[BEEF-vdW] tetragonal WAl2O6 in P42/mnm, Ta substitutional on W (Ta_W), substitution level 1/4: calculated widest gap near the Fermi level = 1.800 eV, calculated gap between filled and empty levels = 0.000 eV
[HSE] VOF in Pnma: calculated band gap = 3.1 eV